According to PBEsol, rhombohedral LiZnSeH [R3̄m] has an orientationally averaged effective hole mass (harmonic average) of 0.479 mₑ.